DFT results

- gaseous C2N2, name: cyanogen: ωB97X-D3(BJ) zero-point energy 0.455 eV, smallest harmonic wavenumber 254 cm⁻¹, largest harmonic wavenumber 2511 cm⁻¹